First-principles data

* interstitial C near the interface of SiO2 on 4H-SiC(1-100), 1.1 Å into the amorphous SiO2 from interface 1, bonded to 1 C + 1 O at charge +2, bonded to 1 O + 2 Si at charge -2: HSE (remark: one site in one model; includes a wider rearrangement of the stack; its rebonding leaves an atom further out short of a bond; the defect moves or rebonds away from this site; its depth differs with its charge; this method missed its lab check; includes rebonding) vertical +1-to-0 level measured from the valence band maximum of 4H-SiC 1.85 eV, relaxation energy after the vertical transition from charge +1 to 0 0.23 eV, relaxation energy after the vertical transition from charge 0 to +1 0.84 eV, offset ΔQ of the potential energy minima in the configuration coordinate diagram, +1/0 27.2 amu^½ Å